First-principles data

## Sr2RuO2S2 [Imm2], -1% biaxial strain in the (001) plane
r²SCAN results
maximum distance from S to its first-shell neighbors: 3.366 Å
strain along the (001) plane normal: 0.682 %

## Ba3HfZr2O9 [No. 65], -3% biaxial strain parallel to (001)
GGA-PBE results
remark: doubtful
harmonic average of the effective mass of holes over crystal directions: 1.151 mₑ

## NiCuAl3 [P-3m1]
SevenNet-l3i5 (machine-learned potential) results
G_VRH: 49.09 GPa
Young's modulus (Voigt–Reuss–Hill average): 130.7 GPa
elastic tensor component C11: 198.7 GPa
elastic tensor component C12: 106.0 GPa
elastic tensor component C13: 80.21 GPa
elastic tensor component C33: 235.6 GPa

## TiMo2ReTe8 [No. 187]
rev-vdW-DF2 results
mean atomic volume: 26 Å^3/atom

## Si2CGe [I-42d], +1% biaxial strain in the (001) plane
GLLB-SC results
electron effective mass m*: 0.26 mₑ

## ordered W0.5Mo0.5N [No. 194], +2% strain applied along the [1-100] axis
GGA-PBE results
DOS near EF (about ±0.2 eV): 0.361 states/eV per atom

## K3RbSeTe4 [No. 46]
GGA-PBE results
mean atomic volume: 43 Å^3/atom

## InHF2 [No. 123]
GGA-PBE results
mean atomic volume: 17 Å^3/atom

## RuNi [No. 166]
GGA-PBEsol results
mean atomic volume: 12 Å^3/atom

## Al2S3 [No. 167], -3% biaxial strain parallel to (0001)
GGA-PBE results
remark: without LO-TO splitting
highest Γ-point phonon frequency: 424 cm^-1

## HCdOCl [P63mc], -1.2% uniaxial strain along [11-20]
GGA-PBE results
calculated bandgap energy: 2.5 eV

## SnGeS2, sheet, on the lattice of SnGeSe2
LDA results
calculated bandgap energy: 1.5 eV